Calculated properties

a zero-bias MIM junction of FE ZrO2(111) (Pca2_1) with Ru(0001) on both sides (6 cation planes thick, hcp Ru strained to fit the film, abrupt single-domain model, polarization counted from cubic fluorite, with 1/2 O removed and 1/2 F added for each outermost cation at its top interface, polarized away from the top interface) was studied in r2SCAN+rVV10 (remark: not checked against measurements), where its electric field in the film perpendicular to the interfaces (positive in the polarisation direction) equals 3.1 MV/cm.